DFT results

## dried amorphous SiO2, with strained, exposed Si and 1.4 free OH per nm², N atom (in C3H8N; bonded to 2 C, and to Si of the surface) of reacted Hf(NEtMe)4 (split into C6H16HfN2 (on O and Si) and 2 × C3H8N (on Si)), coverage 0.69 per nm²
HSE06 ΔSCF on r2SCAN+rVV10 geometries results
remark: not checked against measurements; one small patch, and a learned potential made the glass; the surface is metastable, as it has a lower form; other products may be lower
core-level N 1s binding-energy shift (relative to N bonded to 2 C and Hf in gaseous Hf(NEtMe)4): 1.02 eV